1. CoS2 (Pa-3): PBEsol energy of formation -0.5 eV per atom [experimental value: formation enthalpy -32.1 kcal/mol (cattierite, 298 K)]
2. KSb5S8 (Pc): r2SCAN+rVV10 cohesive energy 3.31 eV per atom
3. inverse spinel MgIn2S4 (Imma): r2SCAN isotropic shear modulus 29.2 GPa, isotropic Young's modulus 77.4 GPa, isotropic Poisson's ratio 0.327
4. skutterudite CoP3: revPBE+D3 isotropic shear modulus 126 GPa, isotropic Young's modulus 303 GPa, isotropic Poisson's ratio 0.203, elastic constant C11 352 GPa, elastic constant C12 79.0 GPa, elastic constant C13 79.0 GPa